Simulation summary

The (112̄0) surface of SeSn₂Te [R3̄m, No. 166] (film thickness 8.7 Å) was studied in LDA, where its ionization potential (IP) equals 4.79 eV.

InGa₃Al₂N₆ (indium gallium aluminum nitride) [Cm, No. 8] was studied in LDA, where its calculated max. energy gap near EF equals 1.972 eV and its calculated gap between the highest occupied and lowest unoccupied levels equals 1.972 eV.

Se substituting for I in Sr2H3I [P-3m1] (1 in 4) was studied in RPBE (remark: doubtful: it includes the strain energy of another functional's geometry), where its substitution energy equals 1.00 eV.

Within RPBE, the (100) surface of intermetallic AgCoAl [I4mm, No. 107] (film thickness 7.2 Å) is found to have a work function Φ of 3.90 eV.

Within GGA-PBEsol, the (001) surface of tetragonal P₂Zn (film thickness 9.2 Å) is found to have a mean distance to the closest neighbouring atom of 2.220 Å, an extent of the slab's atomic coordinates along the surface normal of 7.387 Å and a min. internuclear distance of 2.171 Å.

Within LDA, the (100) surface of MgInAl₂Si₂ (magnesium indium aluminum silicide) [Pmn2₁, No. 31] (film thickness 4.0 Å) is found to have a work function Φ of 4.57 eV.

Within GGA-PBEsol, a substitutional N impurity at the O site (N_O) (site 1 of 4) in TaNbV₂O₁₀ (tantalum niobium vanadium oxide) [P4, No. 75] (5% N doping) is found to have a lattice parameter along the a axis of 6.811 Å, a unit cell dimension c of 3.992 Å, a d_avg (doped site to nearest atom) of 1.742 Å and a relative change in volume per atom of 0.410 %.

As substituting for S (site 2 of 3) in Sn4S3Se4Te [P3m1] (16.7% As) was studied in r2SCAN+D3(BJ), where its mean density of states in a window of roughly ±0.4 eV centred on EF equals 0.213 states/eV per atom.

The (112̄0) surface of CdHgTe₂ (cadmium mercury telluride) [P3m1, No. 156] (film thickness 4.6 Å) was studied in HSEsol, where its ionization potential (IP) equals 5.93 eV.

The (112̄0) surface of Cd₄HgS₅ (cadmium mercury sulfide) [R3m, No. 160] (film thickness 8.4 Å) was studied in GGA-PBE, where its electron affinity (EA) equals 4.50 eV.

BiSb3Se2Te4 [Cm] was studied in PET-OMat-S (machine-learned potential), where its lowest ω_opt(Γ) (< 0 if imaginary) equals 36.32 cm^-1.

The (010) surface of Pb3HgSeTe3 [Amm2] (18.2 Å film) was studied in GGA-PBEsol, where its specific surface energy equals 0.36 J/m².